crystal	symmetry	system	lab value	method	result
cubic copper	#225	pressure: 3 GPa	Cu (cubic, Fm-3m) at ambient pressure: a = 3.61 Å, density = 8.92 g/cm³ (293 K)	PBEsol	lattice constant a 3.546 Å; density 9.469 g/cm³; mean distance to the nearest neighbour 2.507 Å; shortest distance from Cu to its first shell of neighbours 2.507 Å; longest distance from Cu to its first shell of neighbours 2.507 Å; change in volume -1.707 %
trigonal CoNiCu	#156	(10-10) plane strained biaxially by +0.75%	-	LDA	volume 10.4 Å³/atom
aluminium trichloride	-	sheet, both in-plane lattice constants changed by +3%	-	HSE06@PBE	computed smallest direct gap 6.783 eV
monoclinic LiMgMnF6	#15	-	-	PBE+U	formation energy -3.22 eV/atom